Crystal & Space group & System & Theory & Remark & E − E(FM start) [meV per Cr atom] \\
\hline
Cr$_2$BiTe$_6$ & P-31m, no. 162 & antiferromagnetic order between adjacent (0001) planes & r2SCAN & doubtful: it includes the strain energy of another functional's geometry & -88.39 \\
Sr2CrNbO6 & C2/m & spins alternating (001) planes & r2SCAN & doubtful: it includes the strain energy of another functional's geometry & -16.87 \\
Rb$_2$CrCl$_2$Br$_2$ & I4/mmm, no. 139 & antiferromagnetic order between adjacent (110) planes & r2SCAN & doubtful: it includes the strain energy of another functional's geometry & 208.5 \\
Ca2CrO4 & I4/mmm & no spin & r2SCAN & doubtful: it includes the strain energy of another functional's geometry & 780.8 \\